[RPBE] Fe2TiAl (Fm-3m), (110) surface: E_ads of CH3 (RPBE) = 0.27 eV
[RPBE] (111) PdBe2 surface (Fd-3m): E_ads of CH3 (RPBE) = -0.01 eV
[RPBE] (111) Ca5Pt2 surface (C2/c), slab: large: E_ads of CH3 (RPBE) = 0.29 eV
[RPBE] (001) Y5AuTe4 surface (I4/m): E_ads of CH3 (RPBE) = 0.64 eV